Computed values

* cubic Ba4CaSn3O12 (Im-3m), neutral Ca-on-Sn antisite (Ca_Sn), 40-atom host supercell: HSE06 hybrid DFT density of states within about 0.4 eV of the Fermi energy 0.659 states/eV per atom